First-principles data

formula & space group & system & functional & remark & result \\
\hline
non-crystalline Si$_{3}$N$_{4}$ with 4.3 surface NH$_{2}$ and 4.3 surface NH per square nanometer & - & reaction [C5H7O2]* + Mo(CO)6 → [C5H7O2]Mo(CO)5* + CO at a full inhibitor layer of acetylacetone (enol) (bound by Hacac + NH2* → C5H7O2* + NH3; 3.4 per nm²), less one molecule per cell,, 1.16 nm² supercell, gas pressure 10 Pa & transition-state theory on optB88-vdW//r²SCAN+rVV10 & not checked against measurements; an unconfirmed saddle; its edge-sharing tetrahedra may be unusually reactive; one patch of a glass that a learned potential made; the slab has a lower form; with estimated vibrations & log10 of the net rate per site in s⁻¹ at 150 °C, ignoring competing reactions -5.0; log10 of the net rate per site in s⁻¹ at 250 °C, ignoring competing reactions -4.0; log10 of the net rate per site in s⁻¹ at 350 °C, ignoring competing reactions -3.4 \\
gas-phase reaction Sc(OiPr)3 + H2O → Sc(OH)(OiPr)2 + iPrOH & - & - & ωB97M(2)//PBE0-D3(BJ) & not checked against measurements; the saddle lies below the separated products; the reactants first form a complex; the barrier from the reactants' complex may be much higher & one-step activation enthalpy at 298 K relative to the separated reactants -73.7 kJ mol⁻¹ \\
H/Si(111) (1 ML, on-top sites) & - & ordered monolayer of the alkyne C12H5F17 (Si-H* + R-C≡CH → Si-CH=CHR*, R = 1H,1H,2H,2H-perfluorodecyl), coverage 2.61 molecules nm⁻², 1 per surface cell & BEEF-vdW on rev-vdW-DF2 geometries & this kind of calculation missed its lab check; such changes were mostly too negative & coating-induced work function change Δφ from the vacuum level shift under flat-band conditions 0.66 eV \\
ordered Ge$_{0.25}$Si$_{0.75}$ & P-4m2 & Au interstitial, chemically ordered alloy & DFT (r2SCAN) & - & Au–Si nearest-neighbour bond length for charge +1 2.41 Å; Au–Si nearest-neighbour bond length for charge -1 2.30 Å \\